First-principles data

## CH3CH(CH3)O elimination from surface-bound Ti(CH3CH(CH3)O)3, giving adsorbed Ti(CH3CH(CH3)O)2 and adsorbed CH3CH(CH3)O, on Si/Ti-terminated Ti5Si3(0001)
rev-vdW-DF2 results
remark: the program warned about an electronic state
Ti-O distance in the transition state (breaking bond): 3.73 Å
magnitude of the transition state's imaginary frequency (rigid slab): 26 cm-1
net Bader charge on the adsorbate in the transition state: -0.65 e
zero-point correction to the forward barrier: -0.05 eV